Crystal  Symmetry  System  Method  Remark  EA (G0W0, most stable surface) [eV]  G₀W₀ ionization energy (IE) of the lowest-energy facet [eV]
trigonal GaSiO₃  P-31m  (10-11) surface plane  G0W0@r²SCAN, with the vacuum from r²SCAN  about 0.7 eV less on a face of like energy  1.94  8.57
fresnoite (Ba₂TiSi₂O₈)  -  (100) surface plane  G0W0@r²SCAN, with the vacuum from r²SCAN  a learned potential puts a cut that couldn't be used 0.09 J/m² lower  1.02  8.09